DFT results

Crystal & Symmetry & Functional & Result \\
\hline
Ba$_3$Ru$_2$IrO$_9$ & R$\bar{3}$m & DFT-r2SCAN & density 7.55 g/cm³; energy above competing phases -11 meV/atom; cohesive energy 5.41 eV/atom; states at Fermi level 0.19 per eV per atom \\
Sc2PdCu & P4/mmm & DFT-r2SCAN & density 6.20 g/cm³; energy above competing phases 2 meV/atom; cohesive energy 4.60 eV/atom; states at Fermi level 0.69 per eV per atom \\
LiH5C3O4 & P21/c & rev-vdW-DF2 & density 1.65 g/cm³; energy above competing phases 131 meV/atom \\
Sr$_4$CaO$_5$ & I4/m & DFT-r2SCAN & density 4.73 g/cm³; energy above competing phases 20 meV/atom; cohesive energy 5.35 eV/atom \\
RbFeMo$_2$O$_8$ (rubidium iron molybdate) & P$\bar{3}$ & r²SCAN+U+rVV10 & density 3.96 g/cm³ \\
HoTiGe & P4/nmm & DFT-r2SCAN & density 7.63 g/cm³; states at Fermi level 0.38 per eV per atom \\
Ca$_3$Pd$_4$Ge$_4$ & Immm & DFT-PBEsol & density 6.82 g/cm³; energy above competing phases 44 meV/atom; states at Fermi level 0.45 per eV per atom \\
KZn4Sb3O12 & R3 & DFT-r2SCAN & density 5.67 g/cm³; energy above competing phases -17 meV/atom; cohesive energy 4.07 eV/atom \\